Computed values

| Formula | Space group | System | Functional | Remark | E − E(R3m) [meV atom⁻¹] |
|---|---|---|---|---|---|
| AlTe | Fm-3m | - | RPA@r2SCAN | - | 249.6 |
| rock-salt InSe | - | - | HSE06+D3(BJ) | doubtful: it includes the strain energy of another functional's geometry | 87.88 |
| SnHfO3 | R3m | started as R3c | MACE-MPA-0 (machine-learned potential) | - | 0.00 |
| post-aragonite SrCO3 | Pmmn | - | SevenNet-0 (machine-learned potential) | - | 75.49 |
| magnesium zinc sulfide (MgZnS2) | Pmc2_1 | - | WC | doubtful: it includes the strain energy of another functional's geometry | -10.09 |
| Mg2STe | P3m1 | - | DFT-LDA | doubtful: it includes the strain energy of another functional's geometry | -7.08 |
| ZnHOF | Pmn2_1 | - | SevenNet-0 (machine-learned potential) | - | 4.73 |
| gallium sulfide (GaS) | P6_3/mmc | - | HSE06+D3(BJ) | doubtful: it includes the strain energy of another functional's geometry | 345.1 |
| GeTe | Pnma | - | rVV10 | - | 20.48 |
| BS | P-3m1 | - | HSE06 hybrid DFT | doubtful: it includes the strain energy of another functional's geometry | -4.97 |